PBEsol on HSE06 geometries predicts that nickel at the zirconium position (Ni_Zr) in monoclinic zirconia [P2_1/c, No. 14] (charge -2, spin 1, about C1 symmetry, nucleus: O with 3 Zr at 2.10 to 2.22 Å and 1 Ni at 2.27 Å, 2.27 Å from the atom with the most spin) has a ¹⁷O hyperfine coupling (A_xx + A_yy + A_zz)/3 of -12.0 MHz, an anisotropic ¹⁷O hyperfine coupling constant b (A∥ = a + 2b) of -3.99 MHz, a quadrupolar coupling constant χ of oxygen-17 of -0.86 MHz and a spin-up minus spin-down electron count in the atom's Voronoi cell of 0.043 electrons.
PBEsol on HSE06 geometries predicts that tungsten at the hafnium position adjacent to strontium at the hafnium position (W_Hf–Sr_Hf) in monoclinic hafnium oxide [P2_1/c, No. 14] (charge -1, spin 1/2, about C1 symmetry, nucleus: O with 1 W at 1.91 Å, 1 Hf at 2.07 Å and 1 Sr at 2.46 Å, 1.91 Å from the atom with the most spin) has a ¹⁷O hyperfine coupling (A_xx + A_yy + A_zz)/3 of 2.70 MHz, an anisotropic ¹⁷O hyperfine coupling constant b (A∥ = a + 2b) of -9.95 MHz and a spin-up minus spin-down electron count in the atom's Voronoi cell of 0.073 electrons.
r²SCAN on HSE06 geometries gives cobalt at the hafnium position (Co_Hf) in HZO (HfZrO4) [Pc, No. 7] (polar orthorhombic phase, Hf and Zr in alternate (001) planes, charge +1, spin 1, about C1 symmetry, nucleus: O with 2 Hf at 2.01 to 2.23 Å and 1 Zr at 2.16 Å, 4.01 Å from the atom with the most spin) (remark: a lower, rearranged state exists; the ground state is unsure; in a test radical the isotropic part was over 25% off the all-electron value) a ¹⁷O hyperfine coupling (A_xx + A_yy + A_zz)/3 of -5.22 MHz and an anisotropic ¹⁷O hyperfine coupling constant b (A∥ = a + 2b) of -4.49 MHz.
r²SCAN on HSE06 geometries gives an aluminum vacancy adjacent to hafnium at the aluminum position (V_Al–Hf_Al) in theta-alumina (charge -1, spin 1/2, on the Al site with 4 O at a mean 1.77 Å and the Al site with 6 O at a mean 1.93 Å, about Cs symmetry, nucleus: O with 4 Al at 1.80 to 2.07 Å, 2.62 Å from the atom with the most spin, mean of 2 alike) (remark: in a test radical the isotropic part was over 25% off the all-electron value) a ¹⁷O hyperfine coupling (A_xx + A_yy + A_zz)/3 of -8.53 MHz and an anisotropic ¹⁷O hyperfine coupling constant b (A∥ = a + 2b) of -6.87 MHz.
DD-PBE0 on HSE06 geometries predicts that tungsten at the gallium position (W_Ga) in beta-gallium oxide [C2/m, No. 12] (charge 0, spin 3/2, on the Ga site with 6 O at a mean 2.00 Å, about Cs symmetry, nucleus: O with 2 Ga at 1.82 Å and 1 W at 2.07 Å, 2.07 Å from the atom with the most spin) has a ¹⁷O hyperfine coupling (A_xx + A_yy + A_zz)/3 of 1.40 MHz, an anisotropic ¹⁷O hyperfine coupling constant b (A∥ = a + 2b) of -1.84 MHz, a quadrupolar coupling constant χ of oxygen-17 of 6.15 MHz and a spin-up minus spin-down electron count in the atom's Voronoi cell of 0.112 electrons.